{"formula": "NaBiTeSe", "sg": "P3m1", "case": "P3m1 configuration, 67% heteroatomic pairs", "xc": "LDA", "calculated bandgap [eV]": 1.0}
{"formula": "Li2S", "sg": "P42/mnm", "xc": "r²SCAN+D3(BJ)", "mean nearest-neighbour distance [Å]": 2.330, "Li-site bond distance averaged over the first neighbor shell [Å]": 2.330}